{"compound": "InGaZnO4", "space_group": "#10", "system": "F_i–H_i, cation-ordered structure, total magnetic moment 1 μB for q = +1 and 0 μB for q = 0", "method": "HSE06", "remark": "the same atoms are lower as another defect; such barriers missed their lab check, and real ones can be far lower", "classical capture barrier from the configuration-coordinate curves (electron capture at charge +1) [eV]": 0.13}
{"compound": "gas-phase reaction WCl5 + cyclo[OSiH2OSiH2] → W(OSiH2OSiH2Cl)Cl4", "system": "second reactant: a molecular model of a siloxane ring of two Si; surface modeled: silica", "method": "ωB97M-V//ωB97X-D3(BJ)", "remark": "not checked against measurements; strong spin-orbit coupling is left out", "reaction enthalpy at 298 K [kJ/mol]": -166.0, "Gibbs energy of reaction at 100 °C and 1 bar [kJ/mol]": -112.5, "Gibbs energy of reaction at 200 °C and 1 bar [kJ/mol]": -96.9, "Gibbs energy of reaction at 300 °C and 1 bar [kJ/mol]": -81.2, "Gibbs energy of reaction at 400 °C and 1 bar [kJ/mol]": -65.5}
{"compound": "outward diffusion of B at the Al-terminated RuAl(100) surface", "system": "1.4 B atoms/nm², from its most stable site 2.15 to 4.3 Å deep to that up to 2.15 Å deep", "method": "BEEF-vdW on rescaled rev-vdW-DF2 geometries", "remark": "not checked against measurements", "overall barrier (without zero-point energy) [eV]": 1.05}
{"compound": "gas-phase dissociative ionization e⁻ + InMe2Br → InMe2⁺ + Br + 2 e⁻", "method": "CCSD(T)//ωB97X-D3(BJ)", "remark": "not checked against measurements", "thermochemical threshold energy at 0 K [eV]": 9.65}
{"compound": "the reaction Al(C2H5)Cl* → Al(C2H5)* + Cl* on Al-terminated γ-TiAl(110)", "method": "r2SCAN+rVV10//rev-vdW-DF2", "remark": "this method puts whole depositions too far uphill; the slab's lower magnetic state isn't used", "reaction energy (each species adsorbed separately) [eV]": 0.17}
{"compound": "reaction SiC* → C* + Si* on Si-terminated PtSi(011) (axes b < a < c)", "method": "harmonic transition-state theory on optB88-vdW//rev-vdW-DF2", "remark": "the same calculation in rev-vdW-DF2 missed its lab check on barriers", "log10 of the forward rate constant in s⁻¹ (200 °C)": 0.1, "log10 of the forward rate constant in s⁻¹ (300 °C)": 2.4, "log10 of the forward rate constant in s⁻¹ (400 °C)": 4.1, "log10 of the backward rate constant in s⁻¹ (300 °C, per site at unit coverages)": 9.7}
{"compound": "reaction Ru(chd)* → Ru(cyclo[CH2CHCHCHCHCH])* + H* on Ru(10-11)", "system": "chd: 1,3-cyclohexadiene", "method": "rev-vdW-DF2", "remark": "the barrier may be too low, as DFT didn't follow the whole path", "C-H distance in the transition state (breaking bond) [Å]": 1.48, "magnitude of the transition state's imaginary frequency (rigid slab) [cm-1]": 760, "net Bader charge on the adsorbate in the transition state [e]": 0.18, "zero-point correction to the forward barrier [eV]": -0.08}
{"compound": "Si adsorbed on Al/Co-terminated CoAl(110)", "system": "lowest-energy site at a coverage of 1.5 Si/nm²", "method": "rev-vdW-DF2", "remark": "this method missed its lab check on pure metals; metastable, as a structure with a displaced host atom lies lower", "adsorption energy (Si taken from solid Si, negative if exothermic) [eV]": -0.47}
{"compound": "amorphous In-Ga-Zn oxide (In:Ga:Zn = 1:1:2)", "system": "O atom (bonded to 2 In and 2 Ga at 1.87 to 2.50 Å), defect-free, quenched sample 1", "method": "r²SCAN", "remark": "such values missed their lab check; a learned potential made the glass", "quadrupole coupling C_Q of ¹⁷O [MHz]": 4.17, "field-gradient asymmetry η": 0.60}
{"compound": "W(CH3)F5* + H* → WF5* + CH4* step on the (110) surface of W", "method": "rev-vdW-DF2", "remark": "this method puts whole depositions too far uphill", "reaction energy (each species adsorbed separately) [eV]": -0.72}
{"compound": "2H-MoS2", "system": "Cr_i", "method": "DD-RSH-CAM", "remark": "a lower state may be missing; less sure for a partly filled d or f shell; this method missed its lab check", "transition level above valence band (+2/+1) [eV]": 0.50, "transition level below conduction band (+2/+1) [eV]": 0.97}
{"compound": "aqueous-phase [Au(NH3)(OH)(H2O)2]2+", "system": "square planar, spin multiplicity 1", "method": "ωB97M-V/SMD//B3LYP-D4 with 12 explicit outer waters", "total intrinsic atomic orbital charge on the outer waters [e]": 0.61}
{"compound": "TaN", "space_group": "P-6m2", "system": "randomly placed O atoms on N sites, 11.8 per 100 lattice sites, or 24% of the N sites", "method": "PBEsol", "density [g/cm³]": 15.2, "volume change from the perfect crystal with as many sites (uncertain by 0.5 points or more) [%]": 0.8}
{"compound": "SiO2(101) (α-cristobalite, 4.9 single Si-OH/nm²)", "system": "ordered monolayer of the silanetriol C4H12O3Si (O-H* + R-Si(OH)3 → O-Si(OH)2R* + H2O, R = butyl), 2.45 molecules/nm², 1 per cell", "method": "rev-vdW-DF2", "remark": "not checked against measurements; the silanes aren't cross-linked", "reaction energy per molecule (from the uncoated surface and the gas, negative if favourable) [eV]": -1.08, "reaction energy per area (from the uncoated surface and the gas, negative if favourable) [eV/nm²]": -2.7}
{"compound": "the gas-phase dissociation YCl3(C2H4) → YCl2(C2H4) + Cl", "method": "r2SCAN-D4//ωB97X-D3(BJ)", "remark": "not checked against measurements", "bond dissociation energy at 0 K [eV]": 4.67}
{"compound": "polar orthorhombic (Pca21) ZrO2 with Al on 6.25% of the cation sites and Ta on 6.25% of the cation sites", "system": "(001) film, εxx = εyy = -2%, single SQS cell (Zr28Al2Ta2O64)", "method": "r2SCAN+rVV10", "remark": "not checked against measurements", "computed band gap (counting any defect levels) [eV]": 4.12}
{"compound": "the reaction SiI3* → SiI2* + I* on Si-terminated MnP-type RhSi(011) (axes b < a < c)", "method": "harmonic transition-state theory on optB88-vdW//rev-vdW-DF2", "remark": "the same calculation in rev-vdW-DF2 missed its lab check on barriers; no saddle, as the path falls straight to the products; a reactant or product has no intact minimum", "log10 of the backward rate constant in s⁻¹ (300 °C, per site at unit coverages)": 8.1}
{"compound": "YAl3N4", "space_group": "Cm", "system": "Mg on Y's site, an ordered alloy", "method": "HSE06", "remark": "a charge may not be stable; not checked against measurements", "emission width at 300 K (electron capture at charge 0) [eV]": 0.60}
{"compound": "SiH2CH2⁻ + H dissociation channel of isolated CH2SiH3⁻", "system": "parent molecule: silylmethyl radical", "method": "ωB97M-V//ωB97X-D3(BJ)", "remark": "not checked against measurements", "dissociation energy at 0 K [eV]": 3.29}
{"compound": "cubic Y2O3", "space_group": "#206", "system": "Hf_Y–N_O, charge +1, C1 symmetry, local vibrational mode: the only one, mainly a stretch of Hf-N", "method": "r²SCAN", "remark": "may lie within the host's longitudinal optical band", "share of the mode's kinetic energy (on the defect's N)": 0.40, "share of the mode's kinetic energy (on an O 2.76 Å from the defect's N)": 0.15, "share of the mode's kinetic energy (on a nearby O, the highest in share of 3 such)": 0.11, "share of the mode's kinetic energy (on a nearby O, the 2nd highest in share of 3 such)": 0.11, "share of the mode's kinetic energy (on a nearby O, the 3rd highest in share of 3 such)": 0.07, "share of the mode's kinetic energy (on an O 2.77 Å from the defect's N)": 0.07}
{"compound": "amorphous Al2O3 with 7.2 OH/nm²", "system": "reaction O-H* + MoF6 → O-MoF5* + HF at a full inhibitor layer of (dimethylamino)trimethylsilane (bound by SiMe3(NMe2) + H* → SiC3H9* + C2H7N; 2.7 per nm²), less one molecule per cell,, surface cell area 1.11 nm², p = 10 Pa", "method": "transition-state theory on optB88-vdW//r2SCAN+rVV10", "remark": "not checked against measurements; one patch of a glass that a learned potential made; the slab has a lower form; with estimated vibrations", "Arrhenius activation energy of the reaction from the adsorbed state (400 °C) [eV]": 0.66, "log10 of the rate constant of the reaction from the adsorbed state in s⁻¹ (400 °C)": 8.3, "log10 of the reverse rate constant in s⁻¹ (400 °C)": 4.1, "log10 of the reaction probability per collision (400 °C)": -2.6}
{"compound": "decomposition of surface-bound Al(CH3)2Cl to surface-bound Al(CH3)2 and chlorine adatom on Mo(321)", "method": "optB88-vdW//rev-vdW-DF2", "remark": "this method puts whole depositions too far uphill", "reaction energy (each species adsorbed separately) [eV]": -0.66}
{"compound": "wurtzite GaN with Zn on 16.7% of the cation sites and Zr on 16.7% of the cation sites", "system": "stress-free, one quasi-random Ga32Zn8Zr8N48 cell", "method": "r2SCAN+rVV10", "remark": "not checked against measurements", "longitudinal sound speed along c at open circuit [km/s]": 7.00}
{"compound": "Pca2_1 ZrO2:(Y,Ce) with 6.25% Y and 3.12% Ce on the cation sublattice and 1.56% charge-compensating V_O on the O sublattice", "system": "stress-free, one SQS (Zr29Y2CeO63), homogeneous switching, polar layers become spacers and spacers become polar", "method": "r²SCAN", "remark": "not checked against measurements", "switching barrier [meV per formula unit]": 31.6, "energy of the reversed state relative to the start, with the dopants left in place [meV per formula unit]": 18.8, "spontaneous polarization (half the charge switched along c) [μC/cm²]": 43.1}